DFT results

ordered AgSbTe1.5Se0.5 (I4/mmm) by SevenNet-l3i5 (machine-learned potential) (remark: doubtful: the cell and its end members may not have kept one structure) => energy relative to the composition-weighted average of AgSbTe2 and AgSbSe2 in their P4/mmm forms 3.129 meV per atom